DFT results

formula	space group	system	theory	remark	result
tetragonal AgCdCuSe₄Si	I4̄, #82	nitrogen-on-selenium substitution, in the growth that favours it most	r²SCAN with HSE06 band edges	further charges may be stable	formation energy (charge 0, Fermi level at VBM) 3.28 eV; formation energy (charge -1, Fermi level at VBM) 3.67 eV
cubic Al₈As₇Sb	F4̄3m, #216	antisite arsenic on the aluminum sublattice, site 16e at 0.13 0.13 0.13, in the growth that favours it most	r²SCAN with HSE06 band edges	-	formation energy (charge +2, Fermi level at VBM) 1.14 eV; formation energy (charge +1, Fermi level at VBM) 1.57 eV; formation energy (charge 0, Fermi level at VBM) 2.45 eV; formation energy (charge -1, Fermi level at VBM) 4.49 eV; formation energy (charge -2, Fermi level at VBM) 6.48 eV
orthorhombic BaY₂O₄ (barium yttrium oxide)	Pnma, #62	chlorine-on-oxygen substitution, site 4c at 0.38 0.25 0.52, in the growth that favours it most	r²SCAN with HSE06 band edges	-	formation energy (charge +1, Fermi level at VBM) -1.75 eV; formation energy (charge 0, Fermi level at VBM) 3.06 eV
monoclinic CoP₂ (cobalt diphosphide)	P2₁/c, #14	phosphorus monovacancy, site 4e at 0.34 0.63 0.13, in the growth that favours it most	r²SCAN with HSE06 band edges	-	formation energy (charge +2, Fermi level at VBM) 2.30 eV; formation energy (charge +1, Fermi level at VBM) 2.09 eV; formation energy (charge 0, Fermi level at VBM) 2.59 eV; formation energy (charge -1, Fermi level at VBM) 3.15 eV